First-principles data

r2SCAN+rVV10 predicts that benzotriazole adsorbed on bare Cu(111) (molecular adsorption, coverage 1.14 nm⁻²) has a net charge of the adsorbed species by Bader partitioning of -0.05 e and an adsorbate-induced work-function shift, Δφ of -1.66 eV.

rev-vdW-DF2 gives Ru(Me-amd)(CO)2 adsorbed on Ru(0001) (Me-amd: N,N'-dimethylacetamidinate) a net charge of the adsorbed species by Bader analysis of -0.88 e, a work function shift on adsorption at 1 adsorbate per 1.59 nm² of -0.60 eV and an upper end of the adsorbate's harmonic vibrational spectrum of 3038 cm⁻¹.